Computed values

## bare (110) face of InAs, Mo atom (in ClMoO2; bonded to 2 O and Cl, and to As of the surface) of the adsorbed product of the step MoO2Cl2 → MoO2Cl* + Cl*, adsorbed at a surface density of 0.64 × 10¹⁴ per cm²
r2SCAN ΔSCF on r2SCAN+rVV10 geometries results
remark: not checked against measurements; the product may have lower forms; less sure for a transition metal in a compound
molybdenum 3d5/2 binding-energy shift due to initial-state effects, relative to Mo bonded to 2 O and 2 Cl in an isolated MoO<sub>2</sub>Cl<sub>2</sub> molecule: -0.53 eV